First-principles data

Task: estimate the DFT-r2SCAN result for Al impurity at the Σ9 (221)[1-10] symmetric tilt grain boundary in face-centered cubic Cu (one solute per 0.77 nm² of GB, occupying the most loosely packed Cu site) (remark: this method missed its lab check).
Answer: segregation energy from a substitutional site in bulk Cu (negative if bound) 0.04 eV